Simulation summary

[r²SCAN+rVV10] P at the coincidence interface of Ir(111) with two sheets of graphene, most stable interstitial site, one solute atom per 0.83 nm², matched at 13:16 surface cells, rotated by 13.9°, graphene strained by -0.5% and -0.5% (remark: not checked against measurements; an idealized interface, with no sites tried inside the graphene): segregation energy from substitutional solution in bulk iridium (negative when the solute is bound) = -2.35 eV